First-principles data

DFT-HSE06 predicts that the (11-20) surface of Sc4SnC2Se in P-6m2 (5.1 Å film) has a calculated minimum direct band gap of 0.571 eV.
PBEsol+SOC predicts that KPbP in P6₃mc has a calculated width of the largest electronic gap close to E_F of 0.405 eV and a calculated energy gap between occupied and unoccupied states of 0.405 eV.
DFT-PBEsol predicts that ordered InTe₀.₂₅S₀.₇₅ in Pm has a m_h* (harmonic average over directions) of 0.377 m0, a Voigt–Reuss–Hill shear modulus of 19.76 GPa, a Young's modulus E in the Hill approximation of 49.34 GPa, a max. Γ phonon freq. (computed cell) of 300.3 cm⁻¹, a ν_H of 0.249 and a polycrystalline longitudinal sound velocity of 3.243 km s⁻¹.
DFT-HSE06 predicts that a film with its surfaces parallel to the (111) planes of Y₆Al₂C (roughly 11 angstroms thick, using the ordered phase's crystallographic axes, outermost aluminum atoms replaced by tin) has a calculated VBM–CBM gap of 0.00 eV.